Simulation summary

Compound  Space group  System  Method  Remark  Result
tetragonal ordered Ti3Mo0.5W0.5Fe2  I4/mmm  -  EAM (force field)  -  G_VRH 64.65 GPa; VRH Young's modulus 170.4 GPa; maximum zone-centre phonon frequency ω_max of the modelled cell 296.0 cm-1; ΔH_mix relative to Ti3MoFe2 (P4/mmm) and Ti3WFe2 (P4/mmm) 0.438 meV atom⁻¹; polycrystalline Poisson's ratio ν (Hill average) 0.318; polycrystalline longitudinal sound velocity 5.753 km s⁻¹
tetragonal yttrium zirconium antimonide Y2ZrSb3 (001) surface  I4/mmm  slab thickness = 9.0 Å  LDA  doubtful: it includes the strain energy of another functional's geometry  surface energy 0.77 J m⁻²